formula, case, theory, remark, result
"amorphous multicomponent oxide with In, Ga and Zn cations in a mole ratio of 2:1:1", "O atom (bonded to 1 In, 1 Ga and 1 Zn; 3.29 Å from the defect) at interstitial H (charge -1; as H on metal; nearest metals In at 1.7 Å, Zn at 2.3 Å, Ga at 3.0 Å, In at 3.4 Å and In at 3.4 Å)", DFT (r2SCAN), such values missed their lab check; a learned potential made the glass; usually not the lowest form at this charge, ¹⁷O quadrupolar coupling constant C_Q 5.20 MHz; EFG asymmetry parameter η 0.46
"amorphous multicomponent oxide with In, Ga and Zn cations in a mole ratio of 1:1:2", "O atom (bonded to 1 In, 1 Ga and 1 Zn; 2.56 Å from the defect) at interstitial H (charge -1; as H on metal; nearest metals Zn at 1.7 Å, In at 2.1 Å, Zn at 2.3 Å, Ga at 2.6 Å and In at 3.2 Å)", LAK on r²SCAN geometries, such values missed their lab check; a learned potential made the glass; usually not the lowest form at this charge, ¹⁷O quadrupolar coupling constant C_Q 4.43 MHz
InGaZnO4 in the amorphous phase, "O atom (bonded to 1 In and 3 Zn; 3.44 Å from the defect) at an O vacancy (charge 0; the missing O was bonded to 2 Ga and 1 Zn; nearest metals Ga at 1.3 Å, Zn at 1.9 Å, Ga at 2.5 Å, Ga at 3.1 Å and Zn at 3.4 Å)", DFT (r2SCAN), such values missed their lab check; a learned potential made the glass, ¹⁷O quadrupolar coupling constant C_Q -2.74 MHz; EFG asymmetry parameter η 0.52
"amorphous multicomponent oxide with In, Ga and Zn cations in a mole ratio of 4:2:3", "O atom (bonded to 2 In, 1 Ga and 1 Zn; 3.21 Å from the defect) at an O vacancy (charge +2; the missing O was bonded to 2 In, 1 Ga and 1 Zn; nearest metals In at 2.0 Å, Zn at 2.3 Å, Ga at 2.3 Å, In at 2.7 Å and In at 3.4 Å)", HSE06 on r²SCAN geometries, such values missed their lab check; a learned potential made the glass; the structure isn't a minimum in HSE06, ¹⁷O quadrupolar coupling constant C_Q 3.40 MHz
"amorphous multicomponent oxide with In, Ga and Zn cations in a mole ratio of 5:1:3", "O atom (bonded to 2 In and 2 Zn; to 3 In and 2 Zn without the defect; 3.24 Å from the defect) at an O vacancy (charge +2; the missing O was bonded to 1 In, 1 Ga and 2 Zn; nearest metals Zn at 2.0 Å, Zn at 2.3 Å, In at 2.6 Å, Ga at 2.9 Å and Ga at 3.2 Å)", LAK on r²SCAN geometries, such values missed their lab check; a learned potential made the glass; includes a lasting rearrangement of the glass, ¹⁷O quadrupolar coupling constant C_Q 1.75 MHz
"amorphous multicomponent oxide with In, Ga and Zn cations in a mole ratio of 2:3:1", "O atom (bonded to 2 In and 1 Ga; to 3 In and 1 Ga without the defect; 2.32 Å from the defect) at an O vacancy holding two H (charge 0; as two H on metals; the missing O was bonded to 1 In and 2 Ga; nearest metals Ga at 1.8 Å, In at 2.1 Å, Ga at 2.5 Å, Zn at 3.3 Å and Ga at 3.4 Å)", DFT (r2SCAN), such values missed their lab check; a learned potential made the glass, ¹⁷O quadrupolar coupling constant C_Q -4.14 MHz; EFG asymmetry parameter η 0.77
Ga2O3 in the amorphous phase, "O atom (bonded to 3 Ga; 3.76 Å from the defect) at interstitial H (charge -1; as a hydroxyl; nearest metals Ga at 2.5 Å, Ga at 2.5 Å, Ga at 2.8 Å, Ga at 3.0 Å and Ga at 3.0 Å)", HSE06 on r²SCAN geometries, "such values missed their lab check; a learned potential made the glass; metals trap two of the electrons, and in HSE06 such forms are almost never as stable as charge +1; includes a lasting rearrangement of the glass", ¹⁷O quadrupolar coupling constant C_Q 3.14 MHz
"amorphous multicomponent oxide with In, Ga and Zn cations in a mole ratio of 1:3:2", "O atom (bonded to 2 Ga and 1 Zn; to 1 In, 2 Ga and 1 Zn without the defect; 1.71 Å from the defect) at an O vacancy holding two H (charge +2; as one H on metal and a hydroxyl; the missing O was bonded to 1 Ga and 3 Zn; nearest metals Ga at 1.7 Å, Zn at 2.1 Å, Zn at 2.2 Å, Zn at 2.7 Å and Ga at 3.0 Å)", HSE06 on r²SCAN geometries, such values missed their lab check; a learned potential made the glass; includes a lasting rearrangement of the glass, ¹⁷O quadrupolar coupling constant C_Q 3.38 MHz
"amorphous multicomponent oxide with In, Ga and Zn cations in a mole ratio of 10:1:1", "O atom (bonded to 2 In and 1 Ga at 1.85 to 2.23 Å), defect-free quenched configuration #3", r²SCAN with semicore states, such values missed their lab check; a learned potential made the glass, ¹⁷O quadrupolar coupling constant C_Q 3.66 MHz